DFT results

Ni<sub>3</sub>MoTe<sub>4</sub> (P-43m, #215) by r²SCAN → μ<sub>0M</sub> 0.10 T, P(E<sub>F</sub>) -66 %
Ni<sub>6</sub>AlAs (P4/mmm, #123) by r²SCAN → nickel 3d occupation number per atom 8.9, centre of gravity of the occupied Ni 3d states with respect to the Fermi energy -2.05 eV, aluminum 3p occupation number per atom 2.4, centre of gravity of the occupied Al 3p states with respect to the Fermi energy -4.39 eV, arsenic 4s occupation number per atom 1.7, centre of gravity of the occupied As 4s states with respect to the Fermi energy -12.65 eV
Ca<sub>3</sub>In<sub>2</sub>Ga<sub>9</sub> (Immm, #71) by r²SCAN → gallium 4p occupation number per atom 2.3, centre of gravity of the occupied Ga 4p states with respect to the Fermi energy -3.43 eV
Au2BiP2 (Cmcm) by r²SCAN → average volume of gold atoms by Bader partitioning 23.3 Å³, average volume of bismuth atoms by Bader partitioning 26.7 Å³, average volume of phosphorus atoms by Bader partitioning 16.2 Å³
Mo4Co2C (Fd-3m) by r²SCAN + spin-orbit coupling → spin magnetisation 0.24 T
Y<sub>3</sub>AsO<sub>6</sub> (Cmc2<sub>1</sub>, #36) by r²SCAN → D<sub>calc</sub> 5.13 g/cm^3
BaCu<sub>2</sub>SiSe<sub>4</sub> (P3<sub>2</sub>21, #154) by r²SCAN → average volume of barium atoms by Bader partitioning 26.6 Å³, average volume of copper atoms by Bader partitioning 16.3 Å³, average volume of silicon atoms by Bader partitioning 8.9 Å³, average volume of selenium atoms by Bader partitioning 31.3 Å³
LaScPt<sub>2</sub>Zn (I-4m2, #119) by r²SCAN → spectral reflectance R(λ) at 450 nm 34 %, spectral reflectance R(λ) at 550 nm 47 %, spectral reflectance R(λ) at 633 nm 51 %, spectral reflectance R(λ) at 650 nm 51 %
BaTiOF4 (Pbcm, No. 57) by r²SCAN → bandgap pressure coefficient α<sub>P</sub> 19.9 meV/GPa, calculated volume deformation potential of the band gap a<sub>V</sub> -1.13 eV, calculated hydrostatic deformation potential of the lowest direct gap (dE/d ln V) -1.13 eV, hydrostatic bulk modulus 56.8 GPa
α-TiP (Ti(HPO<sub>4</sub>)<sub>2</sub>·H<sub>2</sub>O) by r²SCAN+rVV10 → bulk modulus B 32 GPa
Sc<sub>2</sub>ZrAl (I4/mmm, #139) by r²SCAN → net magnetization 0.0 μ_B/atom
LaThN2 (R-3m) by r²SCAN → average volume of lanthanum atoms by Bader partitioning 21.0 Å³, average volume of thorium atoms by Bader partitioning 19.6 Å³, average volume of nitrogen atoms by Bader partitioning 15.5 Å³
RbAg<sub>3</sub>ZrS<sub>4</sub> (P-43m, #215) by r²SCAN+rVV10 → minimum Zr–S interatomic distance 2.40 Å, minimum Ag–S interatomic distance 2.64 Å, minimum Rb–S interatomic distance 3.06 Å
CuAg3Au4 (I4/mmm) by r²SCAN → ⟨q<sub>Bader</sub>⟩(Cu) 0.36 e, ⟨q<sub>Bader</sub>⟩(Ag) 0.21 e, ⟨q<sub>Bader</sub>⟩(Au) -0.25 e
CaPt<sub>2</sub>In<sub>3</sub> (Pn-3m, #224) by r²SCAN → spectral reflectance R(λ) at 450 nm 49 %, spectral reflectance R(λ) at 550 nm 68 %, spectral reflectance R(λ) at 633 nm 72 %, spectral reflectance R(λ) at 650 nm 73 %
Ta<sub>6</sub>Rh<sub>5</sub>Ir (Immm, #71) by r²SCAN → average imaginary part of the interband relative permittivity (800–2500 nm) 20
MgPd4Au3 (I4/mmm) by r²SCAN → bulk modulus B 154 GPa
YbNi<sub>2</sub>Si<sub>2</sub> (I4/mmm, #139) by r²SCAN (remark: metallic, and in good metals electrons carry most of the heat) → Pugh's ductility index (B/G) 1.91, longitudinal sound velocity v<sub>L</sub> 5.30 km/s, shear wave velocity 2.94 km/s, average sound speed v<sub>avg</sub> 3.28 km/s, Debye temp. 399 K, glass limit of κ<sub>lat</sub> 1.0 W/(m K)
EuGe<sub>3</sub> (P6<sub>3</sub>/mmc, #194) by r²SCAN → C<sub>11</sub> 94.1 GPa, C<sub>12</sub> 32.4 GPa, C<sub>13</sub> 23.1 GPa, C<sub>33</sub> 102 GPa, C<sub>44</sub> 15.4 GPa
LiV(SO4)2 (P1) by r²SCAN+U → average volume of lithium atoms by Bader partitioning 3.2 Å³, average volume of vanadium atoms by Bader partitioning 8.0 Å³, average volume of sulfur atoms by Bader partitioning 3.4 Å³, average volume of oxygen atoms by Bader partitioning 15.5 Å³
Ca<sub>3</sub>Pt<sub>2</sub>Si<sub>4</sub> (C2/m, #12) by r²SCAN → hyperbolic spectral bandwidth Δ(ħω) 0.00 eV, average imaginary part of the interband relative permittivity (800–2500 nm) 25
Fe<sub>3</sub>Ni (Immm, #71) by r²SCAN → spectral reflectance R(λ) at 450 nm 51 %, spectral reflectance R(λ) at 550 nm 53 %, spectral reflectance R(λ) at 633 nm 58 %, spectral reflectance R(λ) at 650 nm 60 %
CsKPbF6 (P312) by r²SCAN → m<sub>n</sub>* parallel to the (001) plane 1.6 m₀, electron mass parallel to the c-axis 1.6 m₀
Ba<sub>3</sub>Fe<sub>2</sub>HfO<sub>8</sub> (P-3m1, #164) by r²SCAN+U → energy above the convex hull 65 meV/atom, D<sub>calc</sub> 6.18 g/cm^3, SOC-corrected formation energy -2.792 eV/atom
Ga<sub>2</sub>Sn<sub>2</sub>S<sub>5</sub> (Pna2<sub>1</sub>, #33) by r²SCAN → calculated direct band gap 2.06 eV, calculated band gap in the presence of spin-orbit coupling 1.93 eV [lab value: Ga2Sn2S5 (orthorhombic): band gap = 2.02 eV]
ordered K<sub>2</sub>AuSb<sub>0.5</sub>P<sub>0.5</sub> (Amm2, #38), Mössbauer signal from 121Sb nuclei by r²SCAN+rVV10 → isomer shift (IS) at the Sb site relative to InSb 1.29 mm/s, quadrupole coupling eQV_zz at the Sb site 6.06 mm/s, main component V<sub>zz</sub> of the EFG tensor at Sb -13.8 ×10²¹ V/m², EFG asymmetry (Sb) 0.12
Rb2KMn3Br9 (R-3m) by r²SCAN+U+rVV10 → size of the K NMR quadrupolar coupling C<sub>Q</sub> 0.505 MHz, K NQR frequency ν<sub>NQR</sub> (highest line) 0.253 MHz
Ti2IrPd2PtAl2 (P-4m2) by r²SCAN → shear modulus 24.0 GPa, E 69.1 GPa, lateral contraction ratio ν 0.44, D<sub>calc</sub> 10.5 g/cm^3, hydrostatic bulk modulus 199 GPa, Ranganathan–Ostoja-Starzewski anisotropy index 36
Zr2PdSi2 (C2/m) by r²SCAN → real permittivity ε′ at 633 nm 3.2, imaginary part of the dielectric function at 633 nm 21
CoRhSi (P4/nmm, #129) by r²SCAN → main component V<sub>zz</sub> of the EFG tensor at Si -1.98 ×10²¹ V/m², EFG asymmetry (Si) 0.08
Mo<sub>2</sub>MnB<sub>2</sub> (Immm, #71) by r²SCAN → N(E<sub>F</sub>) 0.46 per eV per atom
V<sub>8</sub>CN<sub>2</sub> (C2/m, #12) by r²SCAN → spectral reflectance R(λ) at 450 nm 56 %, spectral reflectance R(λ) at 550 nm 57 %, spectral reflectance R(λ) at 633 nm 56 %, spectral reflectance R(λ) at 650 nm 56 %